At the DD-RSH-CAM level, Ar in an interstitial position in ZrHfO₄ [Cmmm] (remark: this charge state isn't settled) shows a distance from the Ar atom to its nearest neighbour, O (charge 0) of 2.42 Å and a distance from the Ar atom to its nearest neighbour, O (charge -2) of 2.40 Å.